Calculated properties

crystal, space group, case, theory, remark, result
LiO8, P-1, "Na_{Li}, 1/4 substitution", SOGGA, -, average DOS within approximately ±0.4 eV of the Fermi level 0.305 states/eV per atom
NiGa2Al, P21/m, -, r²SCAN-L, -, average DOS within approximately ±0.4 eV of the Fermi level 0.266 states/eV per atom
La4SbP2Se, P2/m, "neutral P-on-Sb antisite, 32-atom cell", DFT (PBEsol), -, average DOS within approximately ±0.4 eV of the Fermi level 0.308 states/eV per atom
Al4Zr2C5, R-3m, "F substituting for C (next to 3 Al and 3 Zr), 1 in 20", hybrid DFT (HSE06), -, average DOS within approximately ±0.4 eV of the Fermi level 0.091 states/eV per atom
IrNi2InB, P2/m, "Ga substituting for B, 1 in 6", DFT (PBEsol), -, average DOS within approximately ±0.4 eV of the Fermi level 0.543 states/eV per atom
Sc2Co12P7, P-6, -, hybrid DFT (HSE06), "doubtful: the average over energy may be far from the value at the Fermi level itself, and can even change the other way", average DOS within approximately ±0.4 eV of the Fermi level 0.201 states/eV per atom; spin polarization near EF 30.10 %
SrCa3Ag2Pd2, P-4m2, -, SOGGA, -, average DOS within approximately ±0.4 eV of the Fermi level 0.473 states/eV per atom
Sn6GeSi3, R3m, -, DFT (r2SCAN), doubtful, average DOS within approximately ±0.4 eV of the Fermi level 0.116 states/eV per atom